{"compound": "chalcopyrite CuInS₂", "space_group": "I4̄2d, No. 122", "system": "under 4.5 GPa", "expt.": "CuInS2 (I-42d) at ambient pressure: band gap 1.54 eV (direct)", "method": "PBEsol", "calculated direct band gap [eV]": 0.168}
{"compound": "Cd₃ZnS₃Te", "space_group": "Pm, No. 6", "system": "+1% biaxial (010) strain at constant perpendicular cell length", "method": "HSE06", "calculated direct band gap [eV]": 1.584, "strain energy [meV/atom]": 2.042, "average in-plane stress (tensile positive) [GPa]": 1.221}
{"compound": "HfZr2TiO8", "space_group": "P-42m", "system": "+1% biaxial strain in the (100) plane, other dimensions held", "method": "RS-DDH", "calculated direct band gap [eV]": 5.379}
{"compound": "hexagonal ZnTiO₃", "system": "(0001) plane strained biaxially by -1.2%", "expt.": "unstrained ZnTiO3 (R-3): band gap 3.1 eV", "method": "HISS", "calculated direct band gap [eV]": 5.561}
{"compound": "Li₂SiSSe₂", "space_group": "Imm2, No. 44", "system": "with the lattice vectors of Li₂GeSSe₂", "method": "LDA", "calculated direct band gap [eV]": 0.356}
{"compound": "In₂Al₃N₅", "space_group": "R3m, No. 160", "system": "under 5 GPa", "method": "PBEsol", "calculated direct band gap [eV]": 1.018}
{"compound": "Ca2CO4", "space_group": "Pnma", "system": "on the lattice of Ca2SiO4", "method": "GW (G0W0@r2SCAN)", "calculated direct band gap [eV]": 5.661}
{"compound": "Hf₂TiGeO₈", "space_group": "C222, No. 21", "method": "evGW0@PBEsol", "calculated direct band gap [eV]": 5.741}